formula; space group; case; functional; product of resistivity and electron mean free path in the ab plane [10⁻¹⁶ Ω m²]; ρ × λ parallel to the c axis [10⁻¹⁶ Ω m²]
BaMg2Pt; R3m; -; r2SCAN; 15.66; 25.62
ScPt2Cd; No. 119; at the lattice parameters of ScPt2In; r2SCAN; 14.75; 15.97